Task: estimate the transition-state theory on RPBE with PBEsol's prefactor result for a single Rh adatom at an A step (with a square microfacet), with Zn in every second site of its edge, of Rh(111) (remark: the same calculation in r2SCAN+rVV10 missed its lab check on barriers; the added element's arrangement is assumed).
Answer: hopping rate per path along the step edge, at its foot, at 25 °C 0.95 s⁻¹, hopping rate per path along the step edge, at its foot, at 100 °C 340 s⁻¹, hopping rate per path along the step edge, at its foot, at 250 °C 280000 s⁻¹ and hopping rate per path along the step edge, at its foot, at 400 °C 1.2e+07 s⁻¹

Task: estimate the transition-state theory on r²SCAN+rVV10 result for a single Cu adatom at a B step (with a triangular microfacet), with In in every second site of its edge, of Cu(111) (remark: this method missed its lab check on barriers; the adatom is metastable, as it's lower once it enters or rearranges the surface; the added element's arrangement is assumed).
Answer: hopping rate per path along the step edge, at its foot, at 25 °C 1.4e+06 s⁻¹, hopping rate per path along the step edge, at its foot, at 100 °C 2.5e+07 s⁻¹, hopping rate per path along the step edge, at its foot, at 250 °C 7.1e+08 s⁻¹ and hopping rate per path along the step edge, at its foot, at 400 °C 4.5e+09 s⁻¹